Na hopping in a-SiO2 (path Al–O–Si⁴⁺, Al replacing Si⁴⁺, model B, across 2, θ(Si–O–Si) = 117°) was studied in PET-MAD (a learned potential), where its formation energy referenced to the atom in crystalline Si equals -5.86 eV and its total-energy change for the migration step equals 0.187 eV.
Within HSE06, the O–Si⁴⁺–O hop of N around site 40 (∠Si–O–Si = 128° and 128°) in model A of a-SiO2 is found to have a formation energy referenced to the atom in crystalline Si of 3.63 eV, a total-energy change for the migration step of -1.12 eV and a migration barrier E_m of 2.14 eV.
a single Ge hop via Si⁰-Si²⁺-O (Si(001)/SiO2 interface, model A, entry #38, r(Si-Si) = 2.34 Å, θ(Si-O-Si) = 143°) was studied in PET-MAD (a learned potential), where its formation energy referenced to the atom in crystalline Si equals 4.81 eV and its total-energy change for the migration step equals 1.28 eV.
Within PET-MAD (a learned potential), the interfacial Si hop via Si⁰-Si³⁺-O in +6.0%-strained Si(111)/SiO2 (model A, entry #10, 2.34 Å Si-Si bond, 131° Si-O-Si angle) is found to have a formation energy referenced to the atom in crystalline Si of 1.66 eV and a total-energy change for the migration step of 1.86 eV.
Pt hopping along Si⁴⁺-O-Si⁴⁺ in amorphous SiO2, model F (across 16: Si-O-Si 126°) was studied in PET-MAD (a learned potential), where its formation energy referenced to the atom in crystalline Si equals 4.46 eV and its total-energy change for the migration step equals -0.793 eV.
P hopping along Si²⁺-O-Si³⁺ at a Si(110)/SiO2 interface, model C (across 18: Si-O-Si 138°) was studied in PET-MAD (a learned potential), where its formation energy referenced to the atom in crystalline Si equals 3.77 eV and its total-energy change for the migration step equals 0.599 eV.
Within PET-MAD (a learned potential), the arsenic hop along Ge–CH2–Si⁴⁺, with Ge substituted for Si³⁺ and CH2 for O, in model A of the -5.0%-strained Si(111)/SiO2 interface (across site 33, Si–O–Si bond angle of 149°) is found to have a formation energy referenced to the atom in crystalline Si of 2.72 eV and a total-energy change for the migration step of 0.453 eV.
Within r2SCAN (CP2K, on a learned potential's structure, spin orbit: False), an elementary carbon diffusion step at -6.0% applied strain via Se–Si⁴⁺–O around site 13 in model B of the Si(001)–SiO2 boundary (substitutional Se at one O position, 138° and 131° Si–O–Si angles) is found to have a formation energy referenced to the atom in crystalline Si of 3.88 eV and a total-energy change for the migration step of 1.12 eV.
Ge hopping along CH2(for O)-Si⁴⁺-CH2(for O) at a Si(110)/SiO2 interface, model D (around 6: Si-O-Si 127° and 123°) was studied in HSE06, where its formation energy referenced to the atom in crystalline Si equals 4.91 eV, its total-energy change for the migration step equals -0.838 eV and its migration barrier E_m equals 0.344 eV.
Within PET-MAD (a learned potential), Tl hopping along Si²⁺-O-Si³⁺ at a rough Si(001)/SiO2 interface (across 31: Si-O-Si 172°) is found to have a formation energy referenced to the atom in crystalline Si of 3.32 eV and a migration barrier E_m of 1.54 eV.
Si hopping along Si²⁺-S(for O)-Si⁴⁺ at a Si(001)/SiO2 interface, model A (across 19: Si-O-Si 144°) was studied in PET-MAD (a learned potential), where its formation energy referenced to the atom in crystalline Si equals 3.54 eV and its total-energy change for the migration step equals 0.519 eV.
Within PET-MAD (a learned potential), C hopping along Si⁰-Ge(for Si¹⁺)-O at a Si(110)/SiO2 interface, model D (entry 35: Si-Si 2.38 Å, Si-O-Si 140°) is found to have a formation energy referenced to the atom in crystalline Si of 0.662 eV and a migration barrier E_m of 2.61 eV.